Computed values

1. In6GaSb2As5 in R3m: r2SCAN formation energy -0.34 eV atom⁻¹
2. RbIBr<sub>2</sub> in #166: PET-OMAD-S+D3(BJ) (machine-learned potential) formation energy -1.28 eV atom⁻¹
3. SnPbGe2Si2 in P-1: LAK (remark: doubtful: it includes the strain energy of another functional's geometry) formation energy 0.21 eV atom⁻¹
4. ordered Sn<sub>0.5</sub>Si<sub>0.5</sub>Ge<sub>2</sub>N<sub>4</sub> in #6: PET-OMAD-S+D3(BJ) (machine-learned potential) formation energy -0.32 eV atom⁻¹